Calculated properties

Formula & System & Method & Remark & Surface stress along the 4.95 Å cell edge (tensile positive) [N/m] & Surface stress ⊥ 4.95 Å cell edge (+ tensile, − compressive) [N/m] & Magnitude of the surface stress fxy (x along the 4.95 Å cell edge) [N/m] \\
\hline
a free-standing (011) film of 7 cation layers cut from non-polar orthorhombic (Pbcn) Hf0.5Zr0.5O2 & indexed on a 4.9 × 5.7 × 5.2 Å cell, Hf and Zr in alternate planes, bare & r2SCAN+rVV10 & not checked against measurements & -2.47 & -0.82 & 0.15 \\